Calculations on the (0001) MgIr2Sn2 surface (space group P-3m1) (t_film = 10.8 Å) with TM (remark: doubtful: it includes the strain energy of another functional's geometry) yield a surface energy of 1.09 J m⁻².

Calculations on the (11-20) Ir3Co surface (space group R-3m) (t_film = 8.0 Å) with PBEsol yield a surface energy of 3.23 J m⁻².

With HSE06, we obtain for the (10-10) surface of Sc3O (space group R-3c) (4.8 Å film) (remark: doubtful: it includes the strain energy of another functional's geometry) a surface energy of 1.20 J m⁻².

Calculations on the (100) surface of TaWAu (space group P4/nmm) (6.6 Å film) with PBEsol yield a surface energy of 2.74 J m⁻².